Calculated properties

At the PBEsol on HSE06 geometries level, the Ga_As–N_As complex in gallium arsenide (charge +1, spin 1/2, about C1 symmetry, nucleus: As with 4 Ga at 2.44 to 2.47 Å, 4.16 Å from the atom with the most spin) shows a ⁷⁵As nuclear quadrupole coupling constant of 9.24 MHz and a Voronoi spin population of the atom of 0.045 electrons.